DFT results

Q: What does DFT (r2SCAN) give for AgHfPt (P4/nmm)?
A: The CIE L* is 72, the CIELAB a* is -2, the b* (CIELAB color) is -4 and the chroma C* is 5.

Task: estimate the DFT (r2SCAN) result for CoGaIn4Y (P4/mmm).
Answer: plasma energy ħω_p 4.52 eV, root-mean-square Fermi velocity 7.24 ×10⁵ m/s, product of electrical resistivity ρ and carrier mean free path λ 18.3 ×10⁻¹⁶ Ω m², minimum plasma energy ħω_p 3.58 eV, maximum Drude plasma frequency 4.93 eV and ρ0λ along the best axis 15.7 ×10⁻¹⁶ Ω m²

Q: What does r²SCAN shifted to the HSE06 gap give for O14P2Sr2Te2Zn3 (P2_1/c)?
A: The threshold energy for direct absorption of 1 per micrometer is 5.63 eV, the calculated absorption onset relative to the band gap is 0.27 eV, the threshold energy for direct absorption of 10 per micrometer is 5.76 eV, the α_direct at λ = 589 nm is 0.00 per μm and the ideal solar cell efficiency η (thickness L = 0.5 μm, direct absorption) is 0.0 %.

Task: estimate the DFT (r2SCAN) result for Ga4MnS8Zn (P-4).
Answer: G 27.9 GPa, modulus of elasticity 70.2 GPa, Poisson ratio (ν) 0.26, crystal density 3.64 g cm⁻³, K 47.6 GPa and universal anisotropic index 0.94

Task: estimate the r²SCAN+rVV10 result for C13H9CoN5O5 (C2/c).
Answer: hole eff. mass (c direction) 16 m0

Q: What does r²SCAN+rVV10 give for F10Se2Sr (C2/c)?
A: The elastic constant C46 is 8.1 GPa.

Task: estimate the r²SCAN+rVV10 result for NbSbF10 (P-1).
Answer: elastic constant C24 -0.6 GPa, elastic constant C25 -3.4 GPa, elastic constant C26 0.1 GPa, elastic constant C34 1.3 GPa, elastic constant C35 2.1 GPa and elastic constant C36 1.1 GPa

Task: estimate the DFT (r2SCAN) result for La3Ta2P2N4 (I4/mmm).
Answer: T_vis of a 10 nm film 33 %, spectral extent of optical hyperbolicity 0.41 eV and ⟨ε2^inter⟩ (800–2500 nm) 2.1

Task: estimate the r²SCAN+rVV10 result for C10H12N2O10Zn2 (P2_1/c).
Answer: electron effective mass mn* (density of states) 19 m0, Nc at room temperature 2.1e+21 cm^-3, spacing of the two lowest CBs 0.00 eV, effective mass of a hole (m*h) 3.7 m0, DOS effective mass m*_DOS (holes) 5.1 m0 and effective density of states for holes at room temperature 2.9e+20 cm^-3

Q: What does DFT (r2SCAN) give for NaCuSe2 (Pnnm)?
A: The avg. Bader charge (Na) is 0.85 e, the avg. Bader charge (Cu) is 0.50 e and the avg. Bader charge (Se) is -0.68 e.

Q: What does DFT (r2SCAN) give for La2Pd2Si (Immm)?
A: The formation enthalpy is -0.87 eV atom⁻¹.

Task: estimate the DFT (r2SCAN) result for Y(CH3ON)2(HCO2)3 (C2).
Answer: average Bader volume per N atom 16.9 Å^3, average Bader volume per H atom 4.7 Å^3, average Bader volume per Y atom 12.2 Å^3, average Bader volume per C atom 6.3 Å^3 and average Bader volume per O atom 15.7 Å^3

Q: What does DFT (r2SCAN) give for SmAuIn (P-62m)?
A: The plasma energy ħω_p is 3.27 eV, the root-mean-square Fermi velocity is 4.85 ×10⁵ m/s, the product of electrical resistivity ρ and carrier mean free path λ is 23.1 ×10⁻¹⁶ Ω m², the minimum plasma energy ħω_p is 2.08 eV, the maximum Drude plasma frequency is 4.84 eV and the ρ0λ along the best axis is 10.9 ×10⁻¹⁶ Ω m².

Task: estimate the r²SCAN+rVV10 result for C10H8I2N2O2Pb (C2/c).
Answer: N 2p PDOS per atom integrated over occupied states 2.2, nitrogen 2p band centre (filled states only, valence band top at zero) -6.95 eV, H 1s PDOS per atom integrated over occupied states 0.6, hydrogen 1s band centre (filled states only, valence band top at zero) -6.22 eV, Pb 6s PDOS per atom integrated over occupied states 1.9 and lead 6s band centre (filled states only, valence band top at zero) -6.28 eV

Q: What does r²SCAN+U give for LaMnO6Te (C2/c)?
A: The B/G is 2.52, the longitudinal sound velocity vL is 6.05 km s⁻¹, the transverse elastic wave velocity vt is 3.08 km s⁻¹, the average speed of sound is 3.45 km s⁻¹, the θ_Debye is 431 K and the lower limit of lattice thermal conductivity is 1.2 W/m-K.

Q: What does DFT (r2SCAN) give for Co4Fe5 (I4/mmm)?
A: The average Bader volume per Fe atom is 11.2 Å^3 and the average Bader volume per Co atom is 11.7 Å^3.

Task: estimate the r²SCAN+rVV10 shifted to the HSE06 gap result for C14H13ClO4 (P-1).
Answer: threshold energy for direct absorption of 1 per micrometer 3.87 eV, calculated absorption onset relative to the band gap 0.07 eV, threshold energy for direct absorption of 10 per micrometer 4.39 eV, α_direct at λ = 589 nm 0.00 per μm and ideal solar cell efficiency η (thickness L = 0.5 μm, direct absorption) 0.1 %

Q: What does DFT (r2SCAN) give for Sc2Pd3Cu2 (C2/m)?
A: The volume per atom is 15.4 Å³/atom.

Task: estimate the DFT (r2SCAN) result for Ag6P5Sr2 (I4/mmm).
Answer: absorption cross section per unit volume of a small sphere in water from 400 to 700 nm 11 μm²/μm³ and absorption cross section per unit volume of a small sphere in water from 700 to 1350 nm 8.9 μm²/μm³

Q: What does GW (G0W0 from r²SCAN) give for CaP4Sr2 (Fdd2)?
A: The calculated band gap is 1.73 eV.

Q: What does DFT (r2SCAN) give for tetragonal GaMnPt2?
A: The magnitude of the Pt spin magnetic moment with spin-orbit coupling is 0.19 μB, the magnitude of the Mn spin magnetic moment with spin-orbit coupling is 3.98 μB and the total ms (with SOC) is 4.33 μB per formula unit.

Q: What does DFT (r2SCAN) give for NSb2Sc4 (I4/mmm)?
A: The DOS(EF) (with SOC) is 0.75 per eV per atom.

Q: What does r²SCAN + spin-orbit coupling give for C2CaNa2O6 (R-3)?
A: The magnitude of the valence-band spin splitting is 0.00 meV, the coefficient α of the SOC-induced valence-band spin splitting is 0.00 eV Å, the energy separation of the spin-split conduction bands is 0.00 meV and the spin-splitting strength α in the conduction band is 0.00 eV Å.

Q: What does r²SCAN shifted to the HSE06 gap give for Ag3CuO2 (R-3m)?
A: The real part of the refractive index at 589 nm with the electric field perpendicular to c is 2.70 and the refractive index at 589 nm for light polarized along c is 2.63.